| crystal | case | functional | remark | ⁷¹Ga quadrupolar coupling constant C_Q [MHz] | EFG asymmetry parameter η |
|---|---|---|---|---|---|
| amorphous InGaZnO4 (cooled at 270 K/ps) | Ga atom (neighbours O at 1.85, 1.90, 1.97 and 2.02 Å; H at 1.72 Å; nearest metal Ga at 2.88 Å; 1.72 Å from the defect) at interstitial H (charge -1; as H on metal; nearest metals Ga at 1.7 Å, In at 2.0 Å, In at 2.7 Å, Ga at 3.1 Å and Ga at 3.1 Å) | LAK on r2SCAN geometries | such values missed their lab check; a learned potential made the glass; usually not the lowest form at this charge | 6.2 | 0.54 |